band alignment in G0W0 (on r2SCAN's bands) run on (010) CsHgScTe3 surface in Cmcm (remark: about 1.8 eV more on a face of like energy) finished: G0W0 ionization potential = 3.21 eV, electron affinity χ of the lowest-energy surface from G_0W_0 = 1.31 eV
DFT-r2SCAN run on (001) Ba3Si2As4 surface in C2/c finished: ΔE_ads of undissociated H2 at the r²SCAN level = -0.07 eV
r2SCAN+U run on Ba7FeTi20O36 in Cm finished: magnetic moment = 0.00 μ_B/atom
DFT-r2SCAN run on erbium niobate in C2/c finished: K_0 = 160 GPa
the study of a defect (r2SCAN, against HSE06's band edges) run on M'-type lutetium tantalate, Mo substituting for Ta finished: defect formation energy at mid-gap under the most favorable growth conditions = -0.26 eV
DFT-r2SCAN run on (100) Ho3Cu3Sb4 surface in I-43d (remark: may be polar) finished: E_surf = 1.15 J/m^2
r2SCAN+rVV10 run on Pr2InTe in R-3m finished: formation energy from the elements = -1.12 eV per atom
r2SCAN+rVV10 run on chalcopyrite-ordered In0.5Ga0.5As finished: formation energy from the elements = -0.39 eV per atom